## PbBrI (space group R-3m)
r²SCAN+rVV10 results
lattice constant a: 4.497 Å
lattice constant c: 39.73 Å

## MgNiZn11 (space group P-1), Co substituting for Zn (next to 10 Zn), 1 in 22
r²SCAN results
lattice constant a: 4.965 Å
lattice constant b: 6.583 Å
lattice constant c: 6.596 Å
mean distance from the doped site to its 10 nearest neighbours: 2.510 Å
change in volume per atom: -1.975 %

## tetragonal Hf₂N₄NbZr (space group P4/mmm, tetragonal)
r²SCAN results
lattice constant a: 4.506 Å
lattice constant c: 4.509 Å

## monoclinic ordered Hg₀.₂₅Zn₀.₇₅Se₀.₁₂₅S₀.₈₇₅ (space group Cm, monoclinic), closely spaced dopants
HSE06 results
lattice constant a: 12.94 Å
lattice constant b: 15.70 Å
lattice constant c: 9.409 Å
shortest distance between the two Se atoms: 3.899 Å